Simulation summary

PBE predicts that Sr2Pt2Zn [Immm] has a formation energy of -0.77 eV per atom.

Our DFT code (PBEsol) predicts that Si: the Si(001) surface with 2 Cl and 2 H added, structure ad0781 has an energy from the start of -1.59 eV.

r2SCAN+rVV10 predicts that InSbO4 [P-421m] has a formation energy of -1.78 eV per atom.

PBEsol predicts that Ti on 3-plane ZnSe on GaAs(110) has a work of separation of 1.02 J/m².

DD-RSH-CAM gives Cs2Ba2Mg3(CO3)6 [R-3] a calculated band gap by DD-RSH-CAM of 8.15 eV.

r2SCAN+rVV10 gives the (20-23) surface of BaGaGe [P63/mmc] a surface energy of 0.76 J/m².

VASP (PBE, half hole) predicts that the H–Si(O)(O)–O–Si(CH2)–CH3 dimer under +0.5% strain has a O 1s shift of -0.20 eV and a Si 2p shift of the right atom of 1.29 eV.

HSE06, with the vacuum from r2SCAN+rVV10 predicts that the (0001) face of PbIBr [P-3m1] has an ionisation energy by HSE06 of 6.89 eV and an electron affinity by HSE06 of 3.74 eV.